Q: What does harmonic transition-state theory on optB88-vdW//rev-vdW-DF2 give for the reaction Si2H6* + Cl* → SiH3SiH2* + HCl* on Si/Ti-terminated C54-TiSi2(131) (axes a < b < c) (remark: the same calculation in rev-vdW-DF2 missed its lab check on barriers; only an estimate, as no saddle converged; a reactant or product has no intact minimum)?
A: The 200 °C forward rate constant per site at unit coverages, log10(k/s⁻¹) is -10.6, the 300 °C forward rate constant per site at unit coverages, log10(k/s⁻¹) is -6.4 and the 400 °C forward rate constant per site at unit coverages, log10(k/s⁻¹) is -3.4.

Q: What does DFT-HSE06 give for Au on Si's site next to Ga on Si's site in diamond cubic Si [Fd-3m] (net spin 1 μB at charge +1 and 2 μB at charge 0) (remark: the spin is unsure; such barriers missed their lab check, and real ones can be far lower)?
A: The Marcus barrier for conduction-band electron capture by the +1 charge state is 2.23 eV and the Marcus hole-capture barrier, q = 0 is 0.04 eV.